1. Ir(CH2CHCH2)2* + O* -> Ir(CH2CHCH2)(CH2CHCH)* + OH* on Ir (100): RPBE//rev-vdW-DF2 barrier height from the separately adsorbed reactants 0.88 eV
2. elementary step Rh(hfac)* + O* → Rh* + CF3C(O)2CHC(CF3)O* on the Rh(100) surface, hfac: hexafluoroacetylacetonate: r2SCAN+rVV10//rev-vdW-DF2 (remark: the same calculation in rev-vdW-DF2 missed its lab check; a bond is so stretched that an adsorbate may be little more than its pieces; the saddle is only one stage's, and another may be higher; the barrier may be too low, as DFT didn't follow the whole path; the barrier may be far too high, as the path may not begin at the reactant's lowest pose; DFT didn't follow the whole path) barrier height from the separately adsorbed reactants 1.60 eV
3. the reaction Ru(cymene)(chd)* + O* → Ru(chd)* + cyclo[C(CH(CH3)2)CH(O)CHC(CH3)CHCH]* on Ru(0001) precovered with 5.0 O per nm², 1.59 nm² cell, chd: 1,3-cyclohexadiene, cymene: p-cymene: rev-vdW-DF2 (remark: this method missed its lab check on clean surfaces' barriers; only an estimate, as no saddle converged) barrier height from the separately adsorbed reactants 1.67 eV